Simulation summary

r2SCAN predicts that YAsO3 (P2_1/m) has a splitting of the top two valence bands of 0.00 eV.
r2SCAN+rVV10 gives KCmGeSe4 (P2_1) a formation energy from the elements of -1.27 eV atom⁻¹.
r2SCAN gives Ba3Rh7B2 (R-3m) a ρλ along the worst axis of 25.2 ×10⁻¹⁶ Ω m².
r2SCAN gives Li2Tl2PuS4 (C2/m) a Pu local moment of 4.06 Bohr magnetons.